Calculations on KMnAlH6 [P-6m2] with r2SCAN shifted to the HSE06 gap yield a refractive index at 589 nm (across c) of 2.37 and a refractive index at 589 nm (along c) of 1.86.

With r2SCAN+U shifted to the HSE06 gap, we obtain for Ba4Fe2PtO10 [Cmce] a refractive index at 589 nm (along a) of 1.79, a refractive index at 589 nm (along b) of 2.72 and a refractive index at 589 nm (along c) of 1.87.